Calculated properties

- beta-Si₃N₄, nearest-neighbor Hᵢ–C_Si pair, Cs geometry, charge q = -1: RPBE at r2SCAN's lattice (remark: the defect has a further local mode, which wasn't calculated) C–H bond length at the defect 1.097 Å
- wurtzite AlN(0001) film sandwiched between two Ag(111) electrodes under short-circuit boundary conditions, 8 cation planes in the film, lattice mismatch taken up by straining the fcc silver, sharp-interface monodomain model: TASK on r2SCAN+rVV10 geometries (remark: the same calculation in HSE06 missed its lab check; the electrode is strained by up to 5.3%; an electrode reconstructed) φ_Bn at the interface where P points from the electrode into the film 4.77 eV, E_C − E_F at the interface that the polarisation points towards 3.29 eV, E_F − E_V at the interface that the polarisation points away from 1.21 eV, depth of the valence-band maximum below the electrode Fermi level (P toward the interface) 2.69 eV
- interstitial Cl in amorphous In-Ga-Zn oxide (In:Ga:Zn = 2:3:1), at a site where it rests at charge -1 as a chloride ion, with Cl bonded to Zn at 2.30 Å, Zn at 2.41 Å, Ga at 2.58 Å, Fermi level at the conduction band minimum, against ½Cl2: hybrid DFT (HSE06) (remark: a learned potential made the glass; not checked against measurements; one site in one model) E_f (q = -1) 0.27 eV
- a-SiO₂ (4.1 OH/nm²), band of the torsion of OH bonded to Si (the lower in wavenumber of 2 such; 2 modes per cell) at the reacting site after the step O-SiHCl2* + H2O → O-SiHCl(OH)* + HCl (earlier: SiHCl3 binds at O-H and loses Cl as HCl), cell area 1.5 nm²: DFT-PBEsol (remark: not checked against measurements; one small patch, and a learned potential made the glass; the product may have lower forms; less sure, as it couples to atoms that were held) infrared intensity per cell for polarization perpendicular to the surface 81 km/mol
- In-N bond breaking by HF(aq) in InN modeled as an In(OH)₂(H₂O)-NH₂ cluster, 1 M etchant, 3 more waters treated explicitly, bond from the metal to the incoming group forms first: ωB97M-V/C-PCM//B3LYP-D4 (remark: this method missed its lab check; the metal has fewer neighbors than in many solids, so may react far more easily than its film; the metal may hold too few waters; ωB97M-V's barriers on metals are below measured ones) Gibbs free energy barrier at 25 °C (largest rise from the reactants or any preceding minimum) 50.5 kJ mol⁻¹, log10 of the Eyring rate constant per bond (s⁻¹) at 25 °C and 1 M etchant 3.9
- SH/hydroxylated α-Al₂O₃(0001), bridging OH density 15.3 nm⁻², molecularly adsorbed at 0.73 per nm²: ωB97M-V//r2SCAN+rVV10 (remark: not checked against measurements) E_ad (negative values indicate attraction to the surface) -0.39 eV
- adsorbed cyclic CH(SiI₃)CHCHCHCH on the CoSi(100) surface exposing both Co and Si: rev-vdW-DF2 (remark: this method missed its lab check) adsorption energy, with more negative values meaning stronger binding -2.32 eV, formation energy (gas-phase reference states: HI, SiH₄, CH₄, H₂) 1.49 eV
- a-In–Ga–Zn–O with cation ratio In:Ga:Zn = 4:2:3, O atom (bonded to 2 In, 1 Ga and 1 Zn; 3.22 Å from the defect) at interstitial H (charge -1; as H on metal; nearest metals In at 1.7 Å, In at 2.4 Å, In at 3.1 Å, Zn at 3.3 Å and Zn at 3.6 Å): DFT (r2SCAN) (remark: such values missed their lab check; a learned potential made the glass; usually not the lowest form at this charge) ¹⁷O quadrupole coupling C_Q (eQV_zz/h) -2.36 MHz, asymmetry parameter of the nuclear quadrupole interaction 0.44
- InP(110) + 12.2 Cl/nm² (adsorbed on the bare surface), removal of one surface atom as InCl3(g), 1.47 nm² surface cell: HSE06//r2SCAN+rVV10 (remark: not checked against measurements; a rebuilt layer, which a real surface needn't reach; an upper bound) lowest removal energy found among the sites, with any ligands supplied by the surface 0.57 eV
- amorphous form of InGaZnO₄, O atom (bonded to 1 In and 2 Zn; 2.83 Å from the defect) at an O vacancy holding one H (charge -1; as H on metal; the missing O was bonded to 3 In and 1 Ga; nearest metals Ga at 2.0 Å, Ga at 2.2 Å, In at 2.3 Å, In at 2.3 Å and In at 2.9 Å): HSE06 on r2SCAN geometries (remark: such values missed their lab check; a learned potential made the glass; metals trap two of the electrons, and in HSE06 such forms are almost never as stable as charge +1; includes a lasting rearrangement of the glass; the sign means little, as η is near 1) ¹⁷O quadrupole coupling C_Q (eQV_zz/h) -4.17 MHz
- gas-phase dissociation Fe(CO)4(NCMe) → Fe(CO)4 + MeCN, NCMe: acetonitrile: PBE0-D3(BJ)//ωB97X-D3(BJ) (remark: not checked against measurements; the double hybrid and the other functionals disagree; a ground state's spin is unsure) D_0 0.93 eV
- wurtzite AlN with Ca on 16.7% of the cation sites and Ta on 8.33% of the cation sites, stress-free, one quasi-random Al36Ca8Ta4N48 cell, uniform polarization reversal through the layered hexagonal structure: DFT-PBEsol (remark: not checked against measurements) ferroelectric switching energy barrier 161.1 meV per formula unit, energy difference between the reversed and initial states at fixed dopant positions 18.9 meV per formula unit, ferroelectric polarization P_s along c, half of the total reversal 2P_s 121.4 μC/cm²
- aqueous Sn(OH)₃-OSn(OH)₃ + OH⁻ reaction (Sn–O cleavage, SnO₂ cluster model), no further explicit waters, etchant at 1 mol/L, hydrolysis: PBE0-D3(BJ)/SMD//B3LYP-D4 (remark: this method missed its lab check; the metal has fewer neighbors than in many solids, so may react far more easily than its film; the metal may hold too few waters; with so few waters the separated reactants lie too high, so the etchant seems too reactive; ωB97M-V's barriers on metals are below measured ones; forms with a further bridge, which can be much lower, were left out) Gibbs free energy barrier at 25 °C (largest rise from the reactants or any preceding minimum) 91.2 kJ mol⁻¹, log10 of the Eyring rate constant per bond (s⁻¹) at 25 °C and 1 M etchant -3.2
- reaction Mo((CH3)3CN)2(N(CH3)2)2* → Mo((CH3)3CN)2(N(CH3)2)* + N(CH3)2* on Mo(110) precovered with 24.0 B per nm², surface cell area 1.75 nm²: harmonic transition-state theory on r2SCAN+rVV10//rev-vdW-DF2 (remark: the same calculation in rev-vdW-DF2 missed its lab check on clean surfaces' barriers; the search may have missed a lower arrangement of the layer; may be too fast, as any rise to the separated fragments isn't counted) log10 of the rate constant of the forward reaction in s⁻¹ at 200 °C 7.8, log10 of the rate constant of the forward reaction in s⁻¹ at 300 °C 8.7, log10 of the rate constant of the forward reaction in s⁻¹ at 400 °C 9.4, reactive sticking coefficient at 300 °C (log10) 0.0
- CH₃NH₂ on CsCl-type RuSi(110) terminated by both Ru and Si: rev-vdW-DF2 (remark: this method missed its lab check on binding energies) harmonic-oscillator adsorption free energy at 10 Pa, 200 °C 0.11 eV, harmonic-oscillator adsorption free energy at 10 Pa, 300 °C 0.36 eV, harmonic-oscillator adsorption free energy at 10 Pa, 400 °C 0.60 eV
- SiC (P6₃mc, No. 186), 4H polytype, uniaxial strain perpendicular to (101̄0), fixed lateral lattice parameters: HSE06 on r2SCAN geometries (remark: on a coarse k-mesh that may miss the band edges) E_g at σ_max(r2SCAN) 1.93 eV